r²SCAN ΔSCF on r²SCAN+rVV10 geometries predicts that a Cl atom (in Cl2S, which has no bond to the surface; bonded to S; one of 2 alike) of reacted SOCl2 (split into Cl2S (with no bond to the surface) and O (on Si)) on Si(100)-(2×1), with one OH and one H on each dimer, and every OH on the same side of the row (coverage 0.85 per nm²) (remark: not checked against measurements; the surface is metastable, as it has a lower form; other products may be lower) has an initial-state part of the Cl 2p3/2 shift (relative to Cl bonded to S in gaseous SOCl2) of -0.27 eV.
r²SCAN ΔSCF on r²SCAN+rVV10 geometries predicts that a Cl atom (bonded to W) of intact adsorbed WOCl4 on bare Mo(110) (coverage 0.89 per nm²) (remark: not checked against measurements; partly dissociated, with a bond stretched by over 18%; at best metastable, as a reacted form is lower) has an initial-state part of the Cl 2p3/2 shift (relative to Cl bonded to W in gaseous WOCl4, after adding the adsorbate-free surface's work function) of -1.70 eV.